DFT results

Nb2WSi6 (C222) by r2SCAN -> E$_{form}$ -0.4 eV/atom
BaLiCsI$_4$ (P2$_1$/m, #11) by r2SCAN+rVV10 -> E$_{form}$ -1.8 eV/atom
BiSm$_3$K$_4$S$_8$ (R$\bar{3}$m, #166) by r2SCAN+rVV10 -> E$_{form}$ -1.9 eV/atom
rhombohedral CeBaO$_3$ (R$\bar{3}$c, #167) by r2SCAN -> E$_{form}$ -3.4 eV/atom [experiment: CeBaO3 (Pnma): formation enthalpy = -1686.5 kJ/mol (298.15 K, calorimetry)]
orthorhombic MnSb$_2$S$_4$ by r2SCAN -> E$_{form}$ -0.5 eV/atom
Zr$_4$CN (Imma, #74) by r2SCAN -> E$_{form}$ -1.0 eV/atom
Sc3NiAg (Fmmm) by r2SCAN -> E$_{form}$ -0.2 eV/atom
InAgGeO$_4$ (I$\bar{4}$, #82) by r2SCAN -> E$_{form}$ -1.4 eV/atom
Ta$_4$K$_2$O$_{11}$ (R$\bar{3}$c, #167) by r2SCAN -> E$_{form}$ -3.0 eV/atom
Sn$_2$InSe$_3$ (I4/mmm, #139) by r2SCAN+rVV10 -> E$_{form}$ -0.5 eV/atom
NpPtMgO$_6$ (P$\bar{3}$1c, #163) by r2SCAN -> E$_{form}$ -2.2 eV/atom
C10H16O (P21) by r2SCAN+rVV10 -> E$_{form}$ -0.2 eV/atom
AgScC$_2$O$_6$ (C2/c, #15) by r2SCAN -> E$_{form}$ -1.9 eV/atom
C$_{12}$H$_{16}$O$_6$ (P$\bar{1}$, #2) by r2SCAN+rVV10 -> E$_{form}$ -0.4 eV/atom
Pd$_8$Co (I4/mmm, #139) by r2SCAN -> E$_{form}$ 0.0 eV/atom
Mn$_2$CrAs$_3$ (P2/m, #10) by r2SCAN -> E$_{form}$ -0.4 eV/atom
C$_{18}$H$_{12}$F$_4$ (P$\bar{1}$, #2) by r2SCAN+rVV10 -> E$_{form}$ -0.2 eV/atom
InPd$_4$Y$_2$Si$_3$ (P$\bar{4}$m2, #115) by r2SCAN -> E$_{form}$ -0.9 eV/atom
La$_6$P$_2$TeS$_3$ (C2/m, #12) by r2SCAN+rVV10 -> E$_{form}$ -2.2 eV/atom
Sc6Pd5Al (Cmmm) by r2SCAN -> E$_{form}$ -0.8 eV/atom
CrV$_2$Ge (P4$_2$/mmc, #131) by r2SCAN -> E$_{form}$ -0.3 eV/atom
Ag$_2$ErHoSe$_4$ (Cmm2, #35) by r2SCAN -> E$_{form}$ -1.4 eV/atom
Mn2Co4Sn2C (I4/mmm) by r2SCAN -> E$_{form}$ 0.0 eV/atom
ZrMgLi$_2$O$_4$ (I$\bar{4}$m2, #119) by r2SCAN -> E$_{form}$ -2.9 eV/atom
Sr4Rh (Cmmm) by r2SCAN+rVV10 -> E$_{form}$ -0.1 eV/atom
Pt$_3$Pd$_2$Mn$_3$ (Cmmm, #65) by r2SCAN -> E$_{form}$ -0.6 eV/atom
BiNaK$_2$Sb$_2$ (Ibam, #72) by r2SCAN+rVV10 -> E$_{form}$ -0.5 eV/atom
GaZnNi (Pmmm, #47) by r2SCAN -> E$_{form}$ -0.3 eV/atom
AuPd$_8$Si$_2$ (P1, #1) by r2SCAN -> E$_{form}$ -0.4 eV/atom
KOH (P2$_1$/c, #14) by r2SCAN -> E$_{form}$ -1.4 eV/atom [experiment: KOH (orthorhombic): formation enthalpy = -425 kJ/mol]
YScIn2Te4 (P2/m) by r2SCAN+rVV10 -> E$_{form}$ -1.1 eV/atom
IrFe$_2$Ta (P4/mmm, #123) by r2SCAN -> E$_{form}$ -0.2 eV/atom